{"formula": "Hf3Ru4Zn", "sg": "R-3m", "xc": "optB88-vdW", "density of states within about 0.2 eV of the Fermi energy [states/eV per atom]": 0.472}